Simulation summary

r2SCAN+rVV10 gives Ti/Mo(110) (single adatom, 1.5% biaxial compression) a nearest Mo neighbor distance in the transition-state geometry of the most favorable hop of 2.47 Å, an adatom z coordinate at the saddle point of the easiest hop, with the clean surface's topmost atom at z = 0 of 2.00 Å, a Bader charge at the saddle point of the lowest-barrier hop of 0.78 e and an adatom spin moment magnitude (Hirshfeld) at the lowest-barrier hopping saddle point of 1.20 μ_B.